First-principles data

Formula  Symmetry  Case  Theory  Result
rhombohedral Al$_{2}$NP  R3m  -  rev-vdW-DF2  B$_{0}$ 112 GPa
CrCo2Ge  P4/mmm  at 6 GPa  r²SCAN  total magnetic moment per atom 1.00 Bohr magnetons per atom